First-principles data

| Crystal | Symmetry | Theory | Remark | Formation energy referenced to the P-3m1 phases of TaS2 and NbS2 [meV atom⁻¹] |
|---|---|---|---|---|
| TaNbS4 (tantalum niobium sulfide) | P2/m | MACE-MPA-0 (machine-learned potential) | doubtful: it includes the strain energy of another functional's geometry | -7.625 |
| TaNb3S8 (tantalum niobium sulfide) | P-3m1 | r²SCAN | doubtful: it includes the strain energy of another functional's geometry | -2.548 |